First-principles data

With PET-OMAD-S (machine-learned potential), we obtain for iodine-site tellurium (3-fold site) in Rb2NbBr2I4 (space group No. 12) (1/16 substitution) a substitution energy of 0.75 eV.
With r²SCAN+SOC, we obtain for silicon-site antimony in CaAlSi (space group No. 109) (1/10 substitution) (remark: doubtful: it includes the strain energy of another functional's geometry) a substitution energy of -0.18 eV.
Calculations on V substituting for Ti in TiMoGe4 (space group C2/m) (1 in 6) with MACE-MPA-0 (machine-learned potential) yield a substitution energy of 0.51 eV.
Calculations on oxygen-site arsenic (site 2 of 2) in Mn3B2O6 (space group No. 58) (1/24 substitution) with DFT (r2SCAN) (remark: not the ground state; doubtful: the cell isn't fully relaxed) yield a substitution energy of 6.05 eV.
With DFT-PBEsol, we obtain for gallium-site zinc in InGaAsSb (space group No. 156) (1/9 substitution) a substitution energy of 0.46 eV.
With DFT-PBEsol, we obtain for tantalum-site tungsten (next to 4 As and 2 P) in Ta3Nb3AsP5 (space group No. 1) (1/12 substitution) a substitution energy of 0.97 eV.
Calculations on W substituting for Nb in NbSi2 (space group P3112) (1 in 9) with DFT (r2SCAN) yield a substitution energy of 0.86 eV.
With DFT (r2SCAN), we obtain for yttrium-site calcium in YAgCu (space group No. 107) (1/9 substitution) a substitution energy of 0.52 eV.
Calculations on iridium-site ruthenium in VMnIr2 (space group No. 123) (1/16 substitution) with r²SCAN+rVV10 (remark: doubtful: it includes the strain energy of another functional's geometry) yield a substitution energy of 0.71 eV.
With rev-vdW-DF2, we obtain for aluminum-site germanium (site 2 of 4) in ordered AlTe0.5Se0.5 (space group No. 156) (1/16 substitution) (remark: doubtful) a substitution energy of 1.63 eV.
With DFT-PBEsol, we obtain for mercury-site indium in AgHg2GaSe4 (space group No. 121) (1/8 substitution) a substitution energy of -0.24 eV.
Calculations on cadmium-site vanadium (next to 4 Te) in Mg2Cd2SeTe3 (space group No. 160) (1/8 substitution) with r²SCAN+rVV10 (remark: doubtful: it includes the strain energy of another functional's geometry) yield a substitution energy of 1.04 eV.
Calculations on molybdenum-site cadmium in β-MoGe2 (1/9 substitution) with DFT (r2SCAN) yield a substitution energy of 3.35 eV.
With DFT (r2SCAN), we obtain for boron-site gallium in HfV2B6 (space group No. 162) (1/18 substitution) (remark: doubtful) a substitution energy of 3.73 eV.
Calculations on ruthenium-site platinum in TaRuCoZn (space group No. 216) (1/8 substitution) with BEEF-vdW yield a substitution energy of 0.02 eV.
Calculations on selenium-site tellurium in ordered Bi2Se0.5S0.5 (space group No. 164) (1/6 substitution) with hybrid DFT (HSE06) (remark: doubtful: it includes the strain energy of another functional's geometry) yield a substitution energy of 0.22 eV.